Calculated properties

bare monoclinic-phase HfO2 (-111) substrate, surface Hf atom (bonded to 6 O, and to N of the adsorbate; 0.8 Å below the adsorbate-free surface's top heavy atom) beside the adsorbed product of the step SiH(NMe2)3 → SiH(NMe2)2* + NMe2*, coverage 0.76 per nm²
functional: r²SCAN on r²SCAN+rVV10 geometries
remark: the product may have lower forms
ground-state partial charge on Hf from Bader analysis: 2.62 e
final-state Bader charge of Hf, including the core-hole charge: 2.71 e

HfSiO4 [I41/amd], vacancy of O next to interstitial H, charge -3, atom: Hf with 1 H at 1.87 Å, 6 O at 2.21 to 2.73 Å, 1 Si at 2.52 Å and 1 Hf at 3.05 Å, 1.5 Å from the defect
functional: r2SCAN
ground-state q_Bader(Hf): 1.95 e
Bader charge difference Δq of Hf (defective minus pristine crystal): -0.79 e

bare TiN(100), Hf atom (bonded to 10 C and 2 Cl) of intact adsorbed HfCp2Cl2, coverage 0.86 per nm²
functional: r²SCAN on r²SCAN+rVV10 geometries
remark: a charge-transfer final state, so the main line may lie higher
final-state Bader charge of Hf, including the core-hole charge: 1.73 e
adsorbate Bader electron gain in the core-hole state (overstates charge transfer): 1.14